Q: What does r2SCAN give for Sn at the vanadium position in monoclinic CoVO₄ in C2/m, monoclinic (1 in 6)?
A: The substitution energy is 5.47 eV.

Q: What does r2SCAN give for Zn at the Cu position in rhombohedral AgCu in R3̄m, rhombohedral (1 in 16)?
A: The substitution energy is -0.43 eV.

Q: What does r2SCAN give for vanadium at the Hf position (14-fold site) in monoclinic Hf₄NiGe₄ in C2/m, monoclinic (1 in 12)?
A: The substitution energy is 1.54 eV.

Q: What does PET-OMat-S (machine-learned potential) give for Hg at the Cu position in orthorhombic CaCu₂O₄ in Pmna, orthorhombic (1 in 8)?
A: The substitution energy is 1.94 eV.

Q: What does PBEsol give for P at the O position in anti-CdI2-type dititanium monoxide (1 in 9)?
A: The substitution energy is 4.84 eV.

Task: estimate the PBEsol result for Hf at the Sc position in rhombohedral ScBiRu₂O₆ in R3, rhombohedral (1 in 4) (remark: doubtful: it relaxed to a cell whose proportions differ from the given one's by over 8%).
Answer: substitution energy 0.16 eV

Q: What does MS0 give for I at the S position in orthorhombic KCuS in Pnma, orthorhombic (1 in 8) (remark: doubtful: it includes the strain energy of another functional's geometry)?
A: The substitution energy is 2.00 eV.

Task: estimate the r2SCAN result for Pt at the Ta position in wolframite indium orthotantalate in P2/c, monoclinic (1 in 4).
Answer: substitution energy 10.23 eV

Q: What does r2SCAN+rVV10 give for Fe at the Ni position in orthorhombic BaNiGa₂ in Cmcm, orthorhombic (1 in 8) (remark: doubtful: it includes the strain energy of another functional's geometry)?
A: The substitution energy is 1.18 eV.

Task: estimate the PET-OMat-S (machine-learned potential) result for Pt substituting for Ni in NbNi3Se4 in P-43m (1 in 12).
Answer: substitution energy 0.15 eV

Q: What does r2SCAN give for Ni at the Pt position in tetragonal PtAl₈ in I4/mmm, tetragonal (1 in 8)?
A: The substitution energy is 1.21 eV.

Task: estimate the LDA result for As at the P position in tetragonal Ta₄CoP in I422, tetragonal (1 in 4) (remark: doubtful: it includes the strain energy of another functional's geometry).
Answer: substitution energy 1.25 eV

Q: What does PBEsol give for In at the Sn position (site 2 of 2) in tetragonal Sn₃Si₅ in I4̄2m, tetragonal (1 in 15) (remark: doubtful)?
A: The substitution energy is 0.40 eV.

Task: estimate the PET-OMAD-S (machine-learned potential) result for Cl at the S position (next to 1 Ca and 3 Mo) in rhombohedral CaMo₆S₈ in R3̄, rhombohedral (1 in 16).
Answer: substitution energy -0.04 eV

Q: What does r2SCAN+SOC give for Sb at the S position (site 2 of 3) in triclinic Mg₂Pb₄S₃Se₃ in P1, triclinic (1 in 6) (remark: doubtful: it includes the strain energy of another functional's geometry)?
A: The substitution energy is 2.09 eV.

Task: estimate the optB88-vdW result for Mg at the Cu position in monoclinic NaCuHf₂Se₅ in P2₁/m, monoclinic (1 in 4) (remark: doubtful: it includes the strain energy of another functional's geometry).
Answer: substitution energy -0.48 eV

Q: What does SOGGA give for Cd at the Sb position in a sheet of ScSbSe₃ (1 in 4)?
A: The substitution energy is 0.24 eV.

Q: What does r2SCAN give for Zn at the Hg position in orthorhombic BaHg₂ in Imma, orthorhombic (1 in 16)?
A: The substitution energy is 0.58 eV.

Q: What does HSE06 give for Zr at the Ti position in rhombohedral Ti₂InS in R3̄m, rhombohedral (1 in 14)?
A: The substitution energy is -0.33 eV.

Task: estimate the PET-OMat-S (machine-learned potential) result for Ga at the Al position in rhombohedral La₄AgZn₂Al in R3̄m, rhombohedral (1 in 4).
Answer: substitution energy -0.44 eV

Task: estimate the mBEEF result for Nb at the Zr position (site 1 of 2) in tetragonal HfZr₂TiN₄ in P4mm, tetragonal (1 in 8) (remark: doubtful: it includes the strain energy of another functional's geometry).
Answer: substitution energy 1.52 eV

Task: estimate the HSE06 result for Cd at the Ag position in tetragonal silver aluminum ditelluride (AgAlTe₂) in I4̄2d, tetragonal (1 in 8) (remark: doubtful: it includes the strain energy of another functional's geometry).
Answer: substitution energy 1.16 eV

Task: estimate the PBEsol result for Ru at the Co position (next to 4 Co, 2 Ir and 6 Ni) in orthorhombic IrCo₆Ni₅ in Cmmm, orthorhombic (1 in 18).
Answer: substitution energy 0.55 eV

Q: What does LDA give for Te at the Ti position in 1T-titanium(IV) selenide (1 in 9) (remark: doubtful: it includes the strain energy of another functional's geometry)?
A: The substitution energy is 4.07 eV.

Task: estimate the r2SCAN+SOC result for Na at the Pb position in rocksalt lead monoselenide in Fm3̄m, cubic (1 in 16) (remark: doubtful: it includes the strain energy of another functional's geometry).
Answer: substitution energy -0.72 eV

Task: estimate the BEEF-vdW result for Au at the Ag position in orthorhombic AgCu₄Al₃ in Pmma, orthorhombic (1 in 4) (remark: doubtful: it includes the strain energy of another functional's geometry).
Answer: substitution energy -0.47 eV

Task: estimate the MACE-MPA-0 (machine-learned potential) result for Ru at the vanadium position in A15 V₃Pd (1 in 24).
Answer: substitution energy -0.22 eV

Q: What does SOGGA give for Ta at the Ca position (site 2 of 3) in trigonal Ca₂MgAg₃ in P3̄m1, trigonal (1 in 12) (remark: doubtful: it includes the strain energy of another functional's geometry)?
A: The substitution energy is 2.01 eV.

Task: estimate the PBEsol result for Ag substituting for Po in PoSe3 in Im-3m (1 in 16) (remark: doubtful: the k-mesh, or the interpolation on it, may be too coarse).
Answer: substitution energy -0.79 eV

Task: estimate the HSE06 result for Ga at the Cd position (site 5 of 5) in orthorhombic Cd₅ZnSe₅Te in Pmm2, orthorhombic (1 in 10) (remark: doubtful: it includes the strain energy of another functional's geometry).
Answer: substitution energy 1.15 eV

Task: estimate the r2SCAN result for Hg at the In position (site 1 of 2) in rhombohedral In₂Al₅As₇ in R3m, rhombohedral (1 in 6).
Answer: substitution energy 1.49 eV

Task: estimate the vdW-DF result for In substituting for Zn in Ag4Zn in C2/m (1 in 7) (remark: doubtful: it includes the strain energy of another functional's geometry).
Answer: substitution energy 0.26 eV